[r2SCAN+D3(BJ)] Sn2TaHf2Se10 (#12), neutral missing Se atom (v_Se) (next to 2 Hf and 1 Sn), 45 atoms/cell (remark: doubtful: the cells may differ in a second way, such as a distortion that only some of them made, so their differences needn't come from the stated change): average DOS within approximately ±0.4 eV of the Fermi level = 0.208 states/eV per atom
[GGA-PBEsol] wurtz-stannite CdLi2GeS4 (010) surface, 13.6 Å thick film: EA = 3.58 eV
[r²SCAN] Sc5GeS5 (#12): average DOS within approximately ±0.4 eV of the Fermi level = 0.219 states/eV per atom, Voigt–Reuss–Hill shear modulus = 58.50 GPa, Young's modulus (Voigt–Reuss–Hill average) = 142.2 GPa, isotropic Poisson ratio (VRH) = 0.216, polycrystalline longitudinal elastic wave velocity vl = 6.809 km/s, vt (polycrystal) = 4.100 km/s
[SevenNet-l3i5 (machine-learned potential)] SnFe2PbO6 (#31) (remark: not the ground state): B0 = 146 GPa